Crystal & Symmetry & Case & Theory & Surface formation energy [J/m2] \\
\hline
MgSc2Zn & P4/mmm & (110) surface, 4.7 Å film & PBEsol & 1.25 \\